amorphous InGaZnO4 surface with OH at an areal density of 6.9 nm⁻², O atom (bonded to C) of intact adsorbed CO, coverage = 0.86/nm2 / r²SCAN+rVV10 (remark: one small patch, and a learned potential made the glass; the surface is metastable, as it has a lower form; at best metastable, as a reacted form is lower; a bond of the surface opens) / d_O-C 1.20 Å / vertical offset Δz from the highest non-H atom of the pre-adsorption surface -0.4 Å
the gas-phase reaction AlMeCl2 + NH3 → AlCl2(NH2) + CH4 / CCSD(T)//PBE0-D3(BJ) (remark: not checked against measurements) / ΔH_rxn at 298 K -90.4 kJ/mol
Cu (space group Fm-3m, cubic), substitutional In-Pt pair (both on Cu sites), cell with 108 lattice sites, actual separation 2.66 Å, nominal site separation 2.53 Å, 4 mutual host neighbours / DFT-r2SCAN / closest Pt-Cu contact 2.54 Å / displacement of Pt from the ideal lattice site 0.07 Å
the reaction Al(N(CH3)2)* → Al* + N(CH3)2* on Al-terminated γ-TiAl(110) / optB88-vdW//rev-vdW-DF2 (remark: this method puts whole depositions too far uphill) / energy of reaction with all species adsorbed separately 0.43 eV
amorphous MoO3 with 4.1 OH per nm² (a model of molybdenum's native oxide), reaction MoOF4 → MoOF3* + F*, 1.46 nm² cell, gas at 10 Pa / transition-state theory on HSE06-D3(BJ)//r²SCAN+rVV10 (remark: r2SCAN+rVV10 missed its lab check on sticking probabilities; from a constrained structure, not a true saddle; one patch of a glass that a learned potential made; with estimated vibrations) / common logarithm of the forward reaction rate coefficient (per second, from the adsorbed state) at 250 °C 1.2
Hf0.5Zr0.5O2 with the monoclinic P21/c structure, Mg acceptors on 3.12% of the cation sublattice, O-site vacancies (1.56%) providing charge compensation, +2% biaxial strain relative to the polar phase's (111) plane, lowest-energy orientation for this phase, one Zr16Hf15MgO63 SQS cell / r²SCAN+rVV10 / mean net Bader charge of Mg 1.76 e / mean net Bader charge of Hf 2.72 e / mean net Bader charge of Zr 2.68 e / mean net Bader charge of O -1.35 e
AlMe2Cl adsorbed on hydroxylated monoclinic HfO2(001), with 7.6 bridging OH per nm², 0.95 intact molecules per nm² / r²SCAN+rVV10 / d_min(Cl_ads-Hf_surf) 2.76 Å / d_min(Al_ads-O_surf) 1.82 Å / largest Δd(Al-Cl) on adsorption 0.153 Å / largest Δd(Al-C) on adsorption 0.040 Å
(C5H5)Al(N(CH3)2)(a) → Al(N(CH3)2)(a) + C5H5(a) over Al/Ir-terminated IrAl(110) / r²SCAN+rVV10//rev-vdW-DF2 (remark: the same calculation in rev-vdW-DF2 missed its lab check) / reaction barrier measured from the adsorbed reactant 0.52 eV